Computed values

## amorphous In-Ga mixed oxide with a molar In-to-Ga ratio of 1:5, O atom (bonded to 1 In and 2 Ga; 3.39 Å from the defect) (the higher in shift of 2 such) at interstitial H (charge -1; as a hydroxyl; nearest metals Ga at 2.6 Å, Ga at 2.6 Å, Ga at 2.7 Å, Ga at 2.8 Å and Ga at 3.0 Å)
r²SCAN results
remark: not checked against measurements; a learned potential made the glass; metals trap two of the electrons, and in HSE06 such forms are almost never as stable as charge +1; includes a lasting rearrangement of the glass; without the cell's charged background, about 0.2 eV higher per unit of positive charge; with the core hole its sign may differ
ΔE_B(O 1s, initial state) with respect to the pristine-film O average: 0.00 eV
ΔE_B(O 1s, initial state) with respect to the same site in the defect-free cell: 0.16 eV

## bare Ir(111), band of the rock of CH3 bonded to N (mixed with the antisymmetric deformation of CH3 bonded to N; the highest in wavenumber of 3 such; 4 modes per cell) at the reacting site after the step Ti(NMe2)4 → Ti(NMe2)3* + NMe2*, 1.0 nm² cell
GGA-PBEsol results
remark: not checked against measurements; the product may have lower forms
I_IR per cell (E ⊥ surface): 5.2 km/mol

## α-Al2O3 in R-3c, pair made of Ga on the Al site and Hf on the Al site, charge 0, spin 1/2, about C3 symmetry, nucleus: Al with 6 O at 1.80 to 2.00 Å, 2.91 Å from the atom with the most spin, mean of 3 alike
HSE results
remark: this charge is never the stable one; the isotropic part lacks core polarization
smallest-magnitude principal component of A(²⁷Al): -2.15 MHz
principal ²⁷Al hyperfine coupling of second-largest magnitude: -3.59 MHz
aluminum-27 A-tensor principal value with the largest magnitude: -3.81 MHz

## an O vacancy with added N near the interface of Al2O3 on 4H-SiC(0001), 0.8 Å into the amorphous Al2O3 from interface 1, the Si face, (0001), of 4H-SiC against Al2O3
HSE results
remark: one site in one model; a lower structure may be missing; not checked against measurements
N binding energy E_b (vs. free atom, positive = bound, E_F at the 4H-SiC VBM): 3.44 eV

## Rh in Fm-3m, brittle cleavage along a (111) sheet of Ru solutes occupying Rh lattice sites, Γ_Ru = 4.0 nm⁻² (1 per 4 primitive 2D cells), cell charge q = 0, cleaved between atomic planes spaced by 2.19 Å
PBEsol on rescaled r2SCAN geometries results
remark: not checked against measurements; may be of another magnetic state
energy per unit cross-sectional area to cleave into two relaxed surfaces: 5.07 J m-2

## Hf(NH2)I* → HfI* + NH2* on Hf/N-terminated HfN(100)
optB88-vdW//rev-vdW-DF2 results
remark: the same calculation in rev-vdW-DF2 missed its lab check
reaction barrier measured from the adsorbed reactant: 1.52 eV

## cubic BN, vacant B site, total magnetization (μB): 2 for q = -1, 1 for q = -2
r²SCAN results
remark: such energies were too low in their lab check
E_em for electron capture at q = -1 (vertical, if radiative): 2.28 eV
vertical photoionisation energy for electron release from charge state -2: 3.00 eV
vertical transition energy for radiative hole capture, initial charge state -2: 1.99 eV
vertical valence-band-to-defect transition energy, initial charge -1: 2.72 eV

## GeSe in non-crystalline form, one He atom, at the migration bottleneck of one glass model, centred 2.15 Å from the nearest atom before gas insertion, tightest contact 2.60 Å from guest He to host Se
r2SCAN+rVV10 results
remark: not checked against measurements; a learned potential made the glass
activation energy of permeability (peak of the lowest-barrier path across the glass, gas-phase reference): 0.58 eV
E_TS − E_min for diffusion (TS: highest point of the easiest path through the glass, min: lowest-energy site): 0.59 eV
ZPE correction to the activation energy of permeation: 0.05 eV

## the product complex of the gas-phase ligand exchange Ti(CH3)Br3 + Al(CH3)3 → Ti(CH3)2Br2 + Al(CH3)2Br, singlet
ωB97X-D3(BJ) results
Al-Br bond distance (bond that forms during the reaction): 2.43 angstrom
Mayer bond index of the Al-Br bond that the reaction creates: 0.60

## cleavage by OH⁻ of the Si–N bond of Si(SiH3)2(NH2)–NHSiH3, a silicon-rich silicon nitride cluster, in aqueous medium, extra explicit waters: 3, etchant: 1 M, mechanism: associative
PBE0-D3(BJ)/SMD//B3LYP-D4 results
remark: this method missed its lab check; the change with temperature is unreliable; ωB97M-V's Si-N barriers are far below those from measured etch rates
log10 of the Eyring rate constant per bond (s⁻¹) at 80 °C and 1 M etchant: 2.2

## monoclinic HfO2 in P21/c, pair made of S on the O site and interstitial H, O site type: 3 × Hf at mean 2.08 Å, spin polarization 0 μB at q = +1 and 1 μB at q = 0
HSE06 + one-dimensional multiphonon theory results
remark: one charge is never the lowest (negative U); from an extrapolated curve; near or past the s-wave limit, so it only shows fast capture; such values missed their lab check badly, and real capture can be far faster
electron-capture cross section of the +1 charge state at room temperature, direct multiphonon process: 1.7e-13 cm²
electron-capture cross section of the +1 charge state at 150 K, direct multiphonon process: 2.2e-13 cm²
electron-capture cross section of the +1 charge state at 450 K, direct multiphonon process: 1.5e-13 cm²
direct multiphonon electron capture coefficient at room temperature for the defect in charge state +1: 1.6e-06 cm³/s
activation energy of the electron capture cross-section near 300 K, charge state +1: -0.01 eV

## amorphous Ga-Zn mixed oxide with a molar Ga-to-Zn ratio of 2:1, Ga atom (neighbours O at 1.81, 1.86 and 1.86 Å; H at 1.69 Å; nearest metal Ga at 3.01 Å; 1.69 Å from the defect) at an O vacancy holding one H (charge +1; as H on metal; the missing O was bonded to 3 Ga; nearest metals Ga at 1.8 Å, Ga at 1.9 Å, Ga at 2.8 Å, Ga at 3.5 Å and Ga at 3.7 Å)
HSE06 on r2SCAN geometries results
remark: such values missed their lab check; a learned potential made the glass; includes a lasting rearrangement of the glass
NQCC C_Q for Ga-71: -14.3 MHz
asymmetry parameter of the nuclear quadrupole interaction: 0.30

## dissociation of adsorbed MoCl5 into adsorbed MoCl4 and Cl on the Mo-covered, Si-terminated Mo3Si(110) surface (17.7 Mo nm⁻²), 1.35 nm² surface supercell
r2SCAN+rVV10//rev-vdW-DF2 results
remark: the same calculation in rev-vdW-DF2 missed its lab check on clean surfaces' barriers; a reactant or product has no intact minimum; further bonds break past the saddle
transition-state level on the energy profile, with the gas-phase reactant as zero: -8.67 eV

## polar Pca2₁ Hf0.5Zr0.5O2 containing Ca on 6.25% of cation sites together with compensating O-site vacancies on 3.12% of O sites, (001) layer under equibiaxial strain of -2%, one Hf15Zr15Ca2O62 special quasi-random cell, domain-wall-free switching through Pbcm with oxygen displaced across the cation layers
r²SCAN results
remark: not checked against measurements
polarisation switching barrier: 134.3 meV per formula unit
end-point energy difference of the switching path (final minus initial) at fixed dopant arrangement: 1.3 meV per formula unit
P_sp (half the switching charge along c): 64.1 μC/cm²

## reaction Mo(N(CH3)2)4* + H* → Mo(N(CH3)2)3* + HN(CH3)2* on Mo/Si-terminated tetragonal MoSi2(110)
RPBE//rev-vdW-DF2 results
remark: this method puts whole depositions too far uphill
reaction energy relative to isolated adsorbed species, without coadsorbate interactions: -1.60 eV

## GaN, pair made of Si on the Ga site and interstitial N, charge +1, spin 1/2, about Cs symmetry, nucleus: Si with 4 N at 1.69 to 1.78 Å, part of the defect, 2.61 Å from the atom with the most spin
HSE results
remark: the isotropic part lacks core polarization
smallest-magnitude principal value of the ²⁹Si hyperfine tensor: -94.2 MHz
intermediate-magnitude principal value of the ²⁹Si hyperfine tensor: -94.4 MHz
²⁹Si A-tensor eigenvalue of greatest magnitude: -120 MHz

## amorphous phase of In-Ga-Zn-O with 1:3:6 cation stoichiometry, In atom (bonded to 5 O at 2.11 to 2.21 Å), non-defective cell, melt-quench realization 8
LAK on r2SCAN geometries results
remark: such values missed their lab check, which had only other elements; a learned potential made the glass
¹¹⁵In NQCC (C_Q): 217 MHz

## SiGe (F-43m) with Mn on 1.56% of the Ge sites (3.7×10²⁰ cm⁻³), ordered alloy, periodic array of neutral dopants, at the undoped r2SCAN lattice, no spin-orbit coupling
TASK on r2SCAN geometries results
remark: not checked against measurements; its carriers are neither clearly free nor bound
doping-induced conduction band edge shift (aligned at the host cores): 0.018 eV
CBM spectral weight: 93 %
Mn character of the CBM: 6.6 %
minority-spin CBM minus majority-spin CBM: -0.065 eV

## hydroxylated m-ZrO2(-111) slab with 4.5 bridge-bonded OH per nm² of surface, surface Zr atom (bonded to 6 O, and to O and C of the adsorbate; 1.3 Å below the adsorbate-free surface's top heavy atom) beside intact adsorbed CO2, θ = 0.75 nm⁻²
HSE06 ΔSCF on r2SCAN+rVV10 geometries results
remark: its lab check passed, but had no case like this; a bond of the surface opens; less sure for a transition metal in a compound
Zr 3d5/2 binding energy shift relative to the substrate peak: 0.44 eV

## amorphous phase of In-Ga-Zn-O with 1:2:1 cation stoichiometry, O atom (bonded to 3 Ga; 2.92 Å from the defect) at an O vacancy with one H 3.3 Å away (charge -1; as H on metal; the missing O was bonded to 2 Ga and 1 Zn; the metals nearest to the vacant site are In at 1.5 Å, Ga at 1.8 Å, Zn at 2.1 Å, In at 3.2 Å and Ga at 3.3 Å)
HSE06 on r2SCAN geometries results
remark: such values missed their lab check; a learned potential made the glass; metals trap two of the electrons, and in HSE06 such forms are almost never as stable as charge +1
C_Q(¹⁷O): 6.48 MHz

## MgZnSe2 in P-4m2, As on Mg's site, an ordered alloy
HSE results
most positive stable charge: 2 e
q_min (lowest stable charge state): -1 e

## amorphous As2Se3, reaction As-As + HCl → As-Cl + H-As of one molecule with one As-As bond, at one 2.52 Å bond picked as typical, with the attacked As bonded to 2 Se and 1 As, and the leaving As to 2 Se and 1 As at angles of 93° and 106° to the bond
r2SCAN+rVV10 results
remark: this method missed its lab check on reaction energies; a learned potential made the glass
reaction energy relative to the gas-phase molecule and the pristine glass (negative = exothermic): 0.13 eV

## Pd in place of one Sc atom 2.6 Å below the Sc-terminated ScSi(010) surface, axes c < a < b
rev-vdW-DF2 results
Δz of Pd from the topmost clean-surface atoms (positive outward): -2.98 angstrom
off-site displacement of Pd: 0.49 angstrom
d_min(Pd–Si): 2.46 angstrom
Bader effective charge of Pd: -0.66 e
maximal displacement magnitude among host atoms: 0.16 angstrom

## α-quartz SiO2 in P3221, S on O's site next to Sn on Si's site, charge -1, spin 1/2, about C1 symmetry, nucleus: O with 2 Si at 1.61 Å, 3.33 Å from the atom with the most spin
r2SCAN on HSE06 geometries results
remark: in a test radical the isotropic part was over 25% off the all-electron value
isotropic hyperfine interaction with the oxygen-17 nucleus: -21.7 MHz
¹⁷O dipolar hyperfine coupling T (A∥ = a_iso + 2T): -2.00 MHz